Calculated properties

- amorphous InGaZnO_x (In/Ga/Zn molar ratio 10/1/1), O atom (bonded to 4 In; 3.67 Å from the defect) at interstitial H (charge +1; as a hydroxyl; nearest metals In at 2.6 Å, In at 2.6 Å, Zn at 2.7 Å, In at 2.8 Å and In at 3.3 Å): LAK on r2SCAN geometries (remark: such values missed their lab check; a learned potential made the glass) nuclear quadrupole coupling constant C_Q of ¹⁷O 1.73 MHz